First-principles data

Within DFT (r2SCAN), the (101) surface of Hf2Ni2Sn in P42/mnm (no spin) is found to have a vacuum work function of 4.16 eV.
Within r2SCAN+rVV10, CsNaGa2Sb7As in Pmn21 is found to have a total magnetic moment per atom of 0.00 Bohr magnetons per atom.